With ωB97X-D3(BJ), we obtain for gaseous Te(tBu)2⁺ (doublet, cation of: bis(tert-butyl)tellurium) a Te-C distance (center to ligand) of 2.162 Å and a C-Te-C angle of 108 degrees.
Calculations on gaseous TeMe (name: methyltellurium) with ωB97X-D3(BJ) yield a Te-C distance of 2.128 Å.
Calculations on gaseous Te(iPr)Cl with PBE0-D3(BJ) yield a Te-C distance (centre to ligand) of 2.159 Å, a Te-Cl distance (centre to ligand) of 2.340 Å, an intrinsic atomic orbital charge on the central Te of 0.40 e and a Bader charge on the central Te of 0.60 e.
With ωB97X-D3(BJ), we obtain for gaseous Te(tBu)⁻ (singlet, anion of: (tert-butyl)tellurium) a Te-C distance (center to ligand) of 2.182 Å.
Calculations on gaseous Te(nPr)Cl with PBE0-D3(BJ) yield a Te-C distance (centre to ligand) of 2.143 Å, a Te-Cl distance (centre to ligand) of 2.341 Å, an intrinsic atomic orbital charge on the central Te of 0.42 e and a Bader charge on the central Te of 0.63 e.
With PBE0-D3(BJ), we obtain for gaseous TeMe(NEtMe) a Te-C distance (centre to ligand) of 2.145 Å, a Te-N distance (centre to ligand) of 2.025 Å, an intrinsic atomic orbital charge on the central Te of 0.44 e and a Bader charge on the central Te of 0.67 e.
Calculations on gaseous Te(iPr) (name: isopropyltellurium) with ωB97X-D3(BJ) (remark: a structure keeps a stray imaginary mode) yield a Te-C distance (center to ligand) of 2.147 Å.
With ωB97X-D3(BJ), we obtain for gaseous Te(tBu)F (name: (tert-butyl)fluorotellurium) a Te-C distance (center to ligand) of 2.138 Å, a Te-F distance of 1.923 Å and a C-Te-F angle of 94 degrees.